Calculated properties

Ge3Si in P-6m2, +1.5% uniaxial strain along [0001] | DFT (LDA) (remark: without LO-TO splitting) | top optical phonon: 392 cm-1
Co2GeSi in P21, -1.5% uniaxial strain along [001] | PET-OMat-S (machine-learned potential) | volume: 11.6 Å³/atom
Pt$_{2}$PdFe in P4/mmm, lattice fixed to that of FePdNi$_{2}$ | DFT-PBEsol | density of states within about 0.2 eV of the Fermi level: 1.130 states/eV per atom | spin polarisation near the Fermi level: -40.36 % | largest spin moment on one atom: 2.758 μB
W$_{3}$NbSe$_{8}$ in Pmm2 | r2SCAN+D3(BJ) | volume: 20.8 Å³/atom
SnZnO2 in P4mm | rev-vdW-DF2 | hole mass (harmonic mean over directions): 1.493 m_e
SnTiBa$_{2}$O$_{6}$ in Pmm2, +0.5% biaxial strain parallel to (010) | DFT-PBEsol | energy relative to the unstrained cell: 0.453 meV/atom | mean in-plane stress, positive in tension: 1.320 GPa
Rh$_{2}$GdAs$_{2}$ in P4/nmm | PBE+U | net moment: 1.43 μB/atom
B$_{2}$NP in P3m1, at 3 gigapascals | PBE+D3(BJ) | density of states within about 0.4 eV of the Fermi level: 0.215 states/eV per atom